- MgHgS2 (Pmc21), (010) surface, 7.0 Å film: HSEsol theoretical Eg 2.6 eV
- SrCaNH (Imma): MS2 mean atomic volume 18 Å^3/atom
- CaSO4 (I41/a), In substituting for Ca, 1 in 8: r²SCAN+D3(BJ) cell spin magnetic moment 1 μ_B, largest on-site spin moment 0.412 μ_B
- InNb15 (Pm-3m, no. 221), neutral In-on-Nb antisite defect (site 3 of 4), 32-atom supercell: PBEsol density of electronic states g(E) within roughly 0.4 eV on either side of the Fermi level 1.058 states/eV per atom
- MgIrZn2 (I4/mmm), (100) surface, 5.7 Å film: LDA (remark: doubtful: it includes the strain energy of another functional's geometry) γ_surf 2.1 J/m²
- fergusonite LuNbO4 (C2/c, no. 15), Gd incorporated on the Lu sublattice, 1-in-4 replacement: HSE06 theoretical largest spacing between adjacent energy levels near the Fermi level 5.143 eV, theoretical energy of the lowest unoccupied state relative to the highest occupied state 5.143 eV, cell spin magnetic moment 7 μ_B, largest on-site spin moment 6.841 μ_B
- B4HfNb2 (Immm, no. 71), (100) surface, 7.9 Å slab: HSEsol E_vac − EF 4.1 eV
- AuCu2Zn (I4/mmm, no. 139), Ga incorporated on the Au sublattice, 1-in-8 replacement: PET-OMat-S (machine-learned potential) substitutional energy 0.0 eV